vdW-DF-C09 predicts that Hf5In (space group Cmmm) has a N(E) within ~0.2 eV of EF of 1.075 states/eV per atom.
PBEsol+SOC predicts that UAgGa (space group P63/mmc) has a N(E) within ~0.2 eV of EF of 1.531 states/eV per atom, a largest on-site spin moment of 2.330 μB and a largest orbital moment magnitude on any atom of 1.212 μB.